Computed values

Compound & Theory & Remark & E$_{th}$ (thermochemical, 0 K) [eV] \\
\hline
O-atom loss on electron ionization of gaseous AsO$_2$Br (products: AsOBr⁺ + O + 2 e⁻) & PBE0-D3(BJ)//ωB97X-D3(BJ) & not checked against measurements & 13.12 \\